First-principles data

InGa2BAsP3 (Cm, monoclinic) | vdW-DF2 (remark: doubtful: it includes the strain energy of another functional's geometry) | energy of mixing from InGa2BAs4 and InGa2BP4 in the Cm structure: 36.25 meV/atom